When TaNbC (#156) is calculated with DFT (r2SCAN), the product of resistivity and electron mean free path in the ab plane is 25.77 10⁻¹⁶ Ω m², the ρλ along the c-axis is 21.15 10⁻¹⁶ Ω m², the Poisson's ratio (Hill) is 0.279, the aggregate compressional wave velocity V<sub>P</sub> is 6.143 km/s, the aggregate shear-wave velocity V<sub>S</sub> is 3.404 km/s and the elastic-constant Debye temperature T<sub>D</sub> is 468.8 K.

We ran DFT-PBE on hcp cadmium (+1.6% [0001] uniaxial strain) and found that its product of resistivity and electron mean free path in the ab plane is 12.11 10⁻¹⁶ Ω m² and its ρλ along the c-axis is 12.64 10⁻¹⁶ Ω m².

When L1₁-ordered PtCu (+3% equibiaxial strain in (0001)) is calculated with DFT-PBE, the product of resistivity and electron mean free path in the ab plane is 6.886 10⁻¹⁶ Ω m² and the ρλ along the c-axis is 18.05 10⁻¹⁶ Ω m².

When WTa<sub>3</sub> (#123) is calculated with DFT-PBEsol, the product of resistivity and electron mean free path in the ab plane is 4.854 10⁻¹⁶ Ω m² and the ρλ along the c-axis is 5.790 10⁻¹⁶ Ω m².

When HfZrN<sub>2</sub> (#187) is calculated with DFT-PBEsol, the product of resistivity and electron mean free path in the ab plane is 27.73 10⁻¹⁶ Ω m², the ρλ along the c-axis is 6.537 10⁻¹⁶ Ω m², the Poisson's ratio (Hill) is 0.249, the aggregate compressional wave velocity V<sub>P</sub> is 6.782 km/s, the aggregate shear-wave velocity V<sub>S</sub> is 3.922 km/s and the elastic-constant Debye temperature T<sub>D</sub> is 572.6 K.

When gamma-TiAl (P4/mmm) is calculated with DFT-PBE, the product of resistivity and electron mean free path in the ab plane is 8.262 10⁻¹⁶ Ω m² and the ρλ along the c-axis is 10.36 10⁻¹⁶ Ω m².

We ran DFT-PBEsol on AgAl (#156) and found that its product of resistivity and electron mean free path in the ab plane is 11.03 10⁻¹⁶ Ω m² and its ρλ along the c-axis is 12.45 10⁻¹⁶ Ω m².

We ran DFT-PBE on aluminum (-1.5% equibiaxial strain in (001)) and found that its product of resistivity and electron mean free path in the ab plane is 5.147 10⁻¹⁶ Ω m² and its ρλ along the c-axis is 4.941 10⁻¹⁶ Ω m².